First-principles data

formula  space group  system  functional  remark  E_vac − E_CBM [eV]  lab value
ZrGeTe4  Cmc21  (110) surface, 11.5 Å film  LDA  -  4.48  -
NaLiY2Se4  C2/m  (010) surface, 6.1 Å film  PBEsol  -  3.28  -
trigonal Br2 Pb1  P3m1  free-standing 2D crystal, N = 4 layers  r²SCAN+rVV10  doubtful  4.15  -
rhombohedral C2 Si1 Ti1  R3m  (11-20) surface plane, 9.5-Å-thick slab  PBE  -  3.46  -
rock salt SrO  Fm-3m  (110) surface plane, 3.6-Å-thick slab  PBE  -  1.26  SrO (Fm-3m): electron affinity = 1 eV
Cl6 Co1 Ir1  -  free-standing 2D crystal  HSE06  -  5.04  -
Cd2Zn3S4Te  R3m  (11-20) surface, 4.1 Å film  PBE  -  3.46  -
orthorhombic Ge1 S1 Se1 Sn1  Pmc21  free-standing 2D crystal, N = 3 layers  HSE06@PBE  doubtful  3.98  -
trigonal Ag1 Br2 K1  P-3m1  (10-10) surface plane, 14.7-Å-thick slab  HSE06@PBE  -  3.07  -
hexagonal K1 Mo3 S3  P63/m  (0001) surface plane, 8.8-Å-thick slab  PBE  -  4.17  -
Mg1 O3 Ti1  -  (0001)-oriented slab, thickness of about 9 Å, with substitution of the outermost Ti by Sn  PBE  -  3.63  -
tetragonal ordered Hf0.5Zr0.5S2  I-4m2  (100) surface plane, 10.1-Å-thick slab  HSE06@PBE  -  4.67  -
S6 Sn2 Zr1  -  free-standing 2D crystal  r2SCAN  -  5.64  -
zinc blende BN  -  (110) surface plane, 9.0-Å-thick slab  PBEsol  -  4.47  BN (cubic, F-43m): electron affinity = -0.3 eV
tetradymite-type Sb2SeTe2  -  free-standing 2D crystal, 1L  LDA  -  4.53  -
monoclinic Hf1 Se2  P21/c  (001) surface plane, 13.2-Å-thick slab  r2SCAN  -  4.33  -
rhombohedral Al1 Ga1 P1 Sb1  R3m  (11-20) surface plane, 4.1-Å-thick slab  PBEsol  -  3.79  -
rhombohedral Be1 Cd1 S1 Se1  R3m  (11-20) surface plane, 5.8-Å-thick slab  PBEsol  -  3.80  -
rhombohedral Bi1 Sb1 Se1 Te2  R3m  free-standing 2D crystal, N = 2 layers  r²SCAN+D3(BJ)  doubtful  4.50  -
CaF2  Pnma  (010) surface, 7.3 Å film  HSE06@PBE  -  1.13  -
chalcopyrite AgGaS2  I-42d  (110) surface, 8.2 Å film  LDA  -  4.56  -
β-Ge3N4  P63/m  (0001) surface, 7.8 Å film  PBE  -  5.23  -
LiBeAs  P4/nmm  (100) surface, 5.6 Å film  LDA  -  3.98  -
cubic SrF2  -  (311) surface plane, 8.8-Å-thick slab  LDA  -  1.73  -